Within PET-OMat-S (machine-learned potential), ordered Ga$_{0.5}$Al$_{0.5}$N (11$\bar{2}$0) [P3m1] (film 9.5 angstroms in thickness) is found to have an E$_{surf}$ of 1.95 J m-2.

The (010) surface of PdAuSn8 [C222] (11.5 Å film) was studied in DFT-PBEsol, where its E$_{surf}$ equals 0.46 J m-2.

Within DFT-PBEsol, a neutral La interstitial in LaYO3 [P3m1] (30-atom cell, from the pure elements) is found to have a defect formation energy of 5.72 eV.

Within DFT-PBEsol, ordered In$_{0.4}$Ga$_{0.4}$Al$_{0.2}$As [R3m] is found to have a G$_{Hill}$ of 32.39 GPa, a Young's modulus (Voigt–Reuss–Hill average) of 82.92 GPa, an elastic stiffness coefficient c$_{11}$ of 109.5 GPa, an elastic stiffness coefficient c$_{12}$ of 42.24 GPa, an elastic stiffness coefficient c$_{13}$ of 33.98 GPa and an elastic stiffness coefficient c$_{33}$ of 126.1 GPa.

Within DFT (LDA), oxygen-site phosphorus in stishovite (silica) (1 out of 16) is found to have a net spin magnetic moment per cell of 1 Bohr magnetons and a maximum site-projected spin moment of 0.329 Bohr magnetons.

Within DFT (LDA), VNbO4 [Pmn21] is found to have a density of states within about 0.4 eV of the Fermi energy of 0.481 states/eV per atom, a degree of spin polarisation around E$_{F}$ of 53.94 % and a maximum site-projected spin moment of 1.101 Bohr magnetons.

Within DFT-PBEsol, carbon-site nitrogen (site 6 of 6) in PbSi$_{5}$C$_{6}$ [P3m1] (4.17% N-doped) is found to have a computed HOMO-LUMO energy gap ΔE$_{HL}$ of 0.000 eV.

Li$_{3}$NbTeS$_{3}$ [R3m] was studied in PET-OMAD-S (machine-learned potential), where its isotropic aggregate V$_{S}$ equals 1.465 km/s and its Debye characteristic temperature from elastic data equals 159.0 K.

Within rev-vdW-DF2, WTiSe4 [Pmma] is found to have a formation energy per atom of -0.73 eV atom⁻¹.

Within DFT-PBE, Pt$_{3}$NiGeSi$_{3}$ [Pm] is found to have a length of lattice vector a of 5.548 Å, a cell parameter along the b axis of 3.596 Å and a c lattice constant of 6.005 Å.

Within DFT-PBE, HfWZr4Ti2N8 [I4/mmm] is found to have a density of states within about 0.4 eV of the Fermi energy of 0.406 states/eV per atom and an energy of mixing ΔE$_{mix}$ (reference states: HfZr$_{2}$TiN$_{4}$ and WZr$_{2}$TiN$_{4}$, both in space group P4/mmm) of -18.32 meV per atom.

Within PET-OMAD-S (machine-learned potential), VNiF [R3m] is found to have an elastic stiffness coefficient c$_{44}$ of 68.87 GPa, a Poisson's ratio from the Hill-averaged bulk and shear moduli of 0.326, a longitudinal wave velocity of the polycrystalline aggregate of 6.414 km/s, an isotropic aggregate V$_{S}$ of 3.260 km/s and a Debye characteristic temperature from elastic data of 490.8 K.